Computed values

Within r²SCAN+rVV10, Sb_5 cluster on β-Si3N4(10-10) with 4.5 NH2 and 4.5 NH groups per nm² (most stable cluster geometry obtained, surface reaction not included) (remark: this method missed its lab check) is found to have an E_b/n relative to isolated adatoms (positive = attractive) of 1.87 eV, a reaction energy for cluster(N) → cluster(N−1) + isolated adatom, all adsorbed of 1.22 eV, a cluster binding energy per atom with respect to atoms in vacuum (> 0 if bound) of 2.28 eV and an energy cost of dividing into two surface-bound clusters with 3 and 2 atoms of 1.37 eV.

Within r²SCAN on r²SCAN+rVV10 geometries, a Co atom (bonded to H and 4 C, and to 3 Rh of the surface) of intact adsorbed CoCp2 on bare Rh(111) (coverage 1.01 per nm²) (remark: partly dissociated, with a bond stretched by over 18%; includes a rearrangement of the slab; may include a change of magnetic state) is found to have a Bader charge on Co in the core-hole state, including the charge of the hole of 0.34 e, a spin moment on the cobalt atom in the core-hole final state of 0.00 μB and a core-hole-induced increase in the adsorbate's Bader electron count (overestimates CT) of 1.13.

Pd segregant at the Ti-terminated Rh(111)/TiN(111) coincidence interface (one impurity atom per 1.00 nm², near-coincidence match of 16:13 surface cells, in-plane rotation 13.9°, misfit accommodated by straining TiN -0.4% and -0.4%) was studied in DFT-PBEsol (remark: not checked against measurements; an idealized interface, with no sites tried inside the TiN), where its E_seg at the most favorable segregation site, relative to a substitutional site in bulk Rh (negative if bound) equals -0.14 eV.

the gas-phase conversion of Ru(dmbd)(CO)2 into RuH(dmbd)F(CO)2 through oxidative addition of HF (dmbd: 2,3-dimethylbutadiene) was studied in r²SCAN-D4//ωB97X-D3(BJ) (remark: the same calculation in ωB97M-V missed its lab check on transition metals' reaction enthalpies), where its molar reaction enthalpy Δ_rH at T = 298 K equals -47.8 kJ mol⁻¹.

Within DD-PBE0 on HSE06 geometries, an yttrium-on-aluminum substitution adjacent to a native oxygen interstitial in sapphire (Al2O3) (charge -1, spin 1/2, about C1 symmetry, nucleus: Y with 7 O at 2.09 to 2.30 Å, part of the defect, 3.87 Å from the atom with the most spin) (remark: this charge is never the stable one; the isotropic part lacks core polarization) is found to have an A_iso(⁸⁹Y) of -9.56 MHz and a ⁸⁹Y dipolar hyperfine coupling constant T (A∥ = A_iso + 2T) of -2.22 MHz.

Within r²SCAN+rVV10, the ligand transfer F* + SiFCl3 → Cl* + SiF2Cl2, which hands Cl to a top La atom (originally bonded to 9 F) on (0001) LaF3 (A = 1.33 nm² per surface cell) (remark: this method missed its lab check on barriers; a lower path may exist; a more strongly bound state lies off this path; other bonds change too) is found to have an overall energy barrier, desorption included (largest energy rise from any state to any later state) of 0.48 eV.

Within DFT (LDA), SrHfO3 perovskite (1 Zn_Hf + 1 O vacancy per 8 f.u.) (lowest-energy config. found, stress = 0, SG P1, pseudocubic a ≤ b ≤ c, single domain, 0 K, const. strain) (remark: not checked against measurements) is found to have a ΔD/(ε_0 ΔE) along a between E = ±1 MV/cm of 26.4, a change in a-axis polarization from 0 to 1 MV/cm for the field polarity with the smaller response of 2.25 μC cm⁻², a W_st (1 MV/cm, E ∥ a, stiffer sense) of 1.12 J/cm³, a field-induced polarization along a at 1 MV/cm (softer sense) of 2.26 μC cm⁻² and an energy-storage density W at E = 1 MV/cm (E ∥ a, softer sense) of 1.13 J/cm³.

Within r²SCAN+rVV10 + harmonic transition-state theory on rescaled rev-vdW-DF2 geometries and vibrations, outward H diffusion at Mo(111) (Γ_H = 9.7 nm⁻² (5 atoms per cell), only the most weakly bound adatom moves, most stable site 2.15–4.3 Å deep → most stable site 0–2.15 Å deep, over-the-barrier only (no tunneling)) (remark: not checked against measurements) is found to have a lg(k/s⁻¹) at 200 °C of 11.5, a lg(k/s⁻¹) at 300 °C of 11.8 and a lg(k/s⁻¹) at 400 °C of 12.1.

Within a mean-field microkinetic model on RPBE//rev-vdW-DF2 (worse than guessing on published processes), thermal ALD of Ru on Ru(0001) from RuOF4, then HCOOH (doses: 10 Pa for 2 s then 100 Pa for 10 s, with 5 s purges) (remark: this model missed its lab check; no growth of Ru, with solid RuO2 favoured; that may be false, as this functional puts deposition too far uphill) is found to have a net areal density of Ru atoms added per cycle at 200 °C of 0.00 atoms/nm².

Within optB88-vdW//rev-vdW-DF2, the reaction Hf(MeCp)2(NH3)* → Hf(MeCp)(NH3)* + (MeCp)* on Hf/N-terminated HfN(100) (remark: the same calculation in rev-vdW-DF2 missed its lab check) is found to have an activation energy from the adsorbed reactant of 0.52 eV.

GaN (P63mc) with Mn on 2.78% of the Ga sites (1.2×10²¹ cm⁻³) (periodic array of neutral dopants, at the undoped r2SCAN lattice, site symmetry 3m, no spin-orbit coupling) was studied in HSE06 on r²SCAN geometries (remark: not checked against measurements; one dopant per cell can't show mixed charge states), where its number of free carriers per dopant atom in the host bands equals 0.00.

Within r²SCAN+rVV10, a cerium-on-germanium substitution in α-GeSe is found to have a Ce–Se nearest-neighbour bond length for charge +1 of 2.96 angstrom and a displacement of Ce from the lattice site in charge state +1 of 0.64 angstrom.

A Ga atom (bonded to 4 O; 3.02 Å from the defect) at an O vacancy with one H 2.2 Å away (charge -1; as H on metal; the missing O was bonded to 2 Ga and 1 Zn; the metals nearest to the vacant site are Ga at 1.4 Å, Ga at 1.6 Å, Zn at 2.4 Å, Ga at 2.7 Å and Zn at 3.1 Å) in amorphous Ga-Zn mixed oxide with a molar Ga-to-Zn ratio of 5:1 was studied in LAK on r²SCAN geometries (remark: such values missed their lab check; a learned potential made the glass; metals trap two of the electrons), where its NQCC C_Q for Ga-71 equals -6.4 MHz.

A Br atom (no bond to the surface; accepting 2 H bonds from O) of reacted HBr (split into Br (with no bond to the surface) and H (on O)) on hydroxylated anatase TiO2(001) surface (4.7 terminal OH/nm²) (θ = 0.78 nm⁻²) was studied in r²SCAN ΔSCF on r²SCAN+rVV10 geometries (remark: its lab check passed, but had no case like this; the real surface's full reconstruction is left out; other products may be lower), where its Br 3d5/2 core-level binding energy (CLBE, from the surface's pre-adsorption vacuum level, aligned to one measured peak) equals 72.83 eV.

acetic acid adsorbed on α-quartz SiO2(10-10) with 7.6 vicinal silanols per nm² (coverage 0.76 per nm², intact) was studied in ωB97M-V//r²SCAN+rVV10 (remark: the same calculation in r2SCAN+rVV10 missed its lab check), where its electronic adsorption energy ΔE_ads, exothermic negative equals -0.75 eV.

The band of the Ge-H stretch of GeH bonded to three Ge (one mode per cell) beside the reacting site before the step PH3(g) → PH2* + H* (at two bonded surface atoms (bare Ge and bare Ge)) on H-terminated Ge(110) (apart from the reaction site) (A_cell = 1.4 nm²) was studied in DFT-PBEsol, where its average interatomic distance in the bonds that stretch equals 1.558 angstrom.

Within HSE06 ΔSCF on r²SCAN+rVV10 geometries, an O atom (in CH2O2; bonded to C, and to Si of the surface) of reacted HCOOH (inserted into a surface Si-Si bond) on Si(100)-(2×1) with the dangling bond of every dimer atom saturated by one F (θ = 0.85 nm⁻²) (remark: other products may be lower) is found to have an O 1s core-level binding energy (CLBE, from the surface's pre-adsorption vacuum level, aligned to one measured peak) of 538.22 eV.

layered hexagonal (held flat) GaN with Li on 12.5% of the cation sites and Hf on 25% of the cation sites (stress-free, one quasi-random Ga30Hf12Li6N48 cell) was studied in HSE06 on r²SCAN+rVV10 geometries (remark: this method missed its lab check), where its computed E_g (counting any defect levels) equals 2.56 eV.

A Zn atom (bonded to 4 O; 2.98 Å from the defect) at an O vacancy (charge +2; the missing O was bonded to 3 Ga; nearest metals Ga at 2.3 Å, Ga at 2.3 Å, Ga at 2.9 Å, Zn at 3.0 Å and Ga at 3.0 Å) in amorphous multicomponent oxide with In, Ga and Zn cations in a mole ratio of 1:4:1 was studied in HSE06 on r²SCAN geometries (remark: such values missed their lab check; a learned potential made the glass; includes a lasting rearrangement of the glass; the sign means little, as η is near 1), where its ⁶⁷Zn quadrupole coupling C_Q (eQV_zz/h) equals -10.4 MHz.

Vacancy-mediated osmium diffusion in IrSi (No. 62) (Ir-site species + V_Ir pair, cell setting b < a < c, chemical-potential range cut off by elemental precipitation or spontaneous vacancies, stability against other compounds not imposed) was studied in PBEsol on r²SCAN geometries (remark: the same calculation in r2SCAN missed its lab check; an upper bound; diffusion in real samples may be far faster), where its Ir-rich activation energy for diffusion via equilibrium vacancies equals 4.85 eV and its Si-rich activation energy for diffusion via equilibrium vacancies equals 3.40 eV.

Within HSE06 ΔSCF on r²SCAN geometries, a Ga atom (with a share of the trapped electrons; neighbours O at 1.85, 1.85 and 1.95 Å; nearest metal In at 2.71 Å; 2.54 Å from the defect) at an O vacancy holding one H (charge -1; as H on metal; the missing O was bonded to 1 In and 2 Ga; nearest metals Ga at 1.9 Å, In at 2.0 Å, Ga at 2.5 Å, Zn at 2.7 Å and In at 3.1 Å) in amorphous In-Ga-Zn oxide (In:Ga:Zn = 1:2:1) (remark: not checked against measurements; a learned potential made the glass; metals trap two of the electrons, and in HSE06 such forms are almost never as stable as charge +1; includes a lasting rearrangement of the glass; without the cell's charged background, about 0.2 eV higher per unit of positive charge) is found to have a ΔE_B(Ga 2p) with respect to the pristine-film Ga average of -0.73 eV.

Within PBEsol on r²SCAN geometries, Os on Al's site in NbAl3 (I4/mmm) (the lowest of the inequivalent sites) (remark: not checked against measurements) is found to have an Os impurity formation energy, referenced to bulk Os and bulk Al of 1.62 eV.

Within optB88-vdW on rev-vdW-DF2 geometries, an ordered monolayer of the phosphonic acid C6H7O3P (R-PO(OH)2 → RPO3* + H2, R = phenyl) on unmodified gold (111) (3.43 molecules per square nanometre, with 1 in the computational cell) (remark: not checked against measurements; noisy by about 0.05 eV; without the herringbone reconstruction) is found to have a WF of the uncoated surface of 5.49 eV.

Within optB88-vdW//rev-vdW-DF2, the reaction Ti(CH3)2Cp2* → Ti(cyclo[CCHCHCHCH])(CH3)2(Cp)* + H* on Si-terminated C54-TiSi2(111) precovered with 5.5 I per nm² (1.82 nm² cell) (remark: the same calculation in rev-vdW-DF2 missed its lab check on clean surfaces' barriers; the surface itself rearranges; the layer rearranges into a higher form than its reference, and a lower one may exist; the clean surface was searched harder than the layer) is found to have a ΔE_a,app (covered − clean), with gas-phase reference states of 0.54 eV.